Simulation summary

HSEsol gives Tl2GeO3 (#194) a volume per atom of 20.2 Å^3/atom.